Computed values

r2SCAN-D4//ωB97X-D3(BJ) run on gas-phase EI fragmentation CF3CHFCHF2 + e⁻ → [CHF2CHCF3]⁺ (rearrangement ion) + F + 2e⁻, parent molecule: 1,1,1,2,3,3-hexafluoropropane finished: Eth (thermochemical, 0 K) = 13.63 eV